Ga2Al3SI9 (P1)
functional: hybrid DFT (HSE06)
calculated energy band gap: 4.09 eV

tetragonal lithium copper aluminum sulfide (LiCu$_{2}$AlS$_{4}$) (I-4, #82)
functional: r²SCAN, for the best-conducting or the mean polarisation
first plasmon energy E$_{p}$ (best-conducting or mean polarisation): 1.89 eV